DFT results

formula; case; functional; remark; transition level above valence band of amorphous Si3N4 (+1/0) [eV]
an O vacancy near the interface of SiO2 on Si3N4; 0.2 Å into the amorphous Si3N4 from interface 1, at a site bonded to 2 Si; HISS; "one site in one model; one charge is only metastable; the glass itself may hold the carrier; the defect moves or rebonds away from this site; the same calculation in HSE06 missed its lab check"; -0.49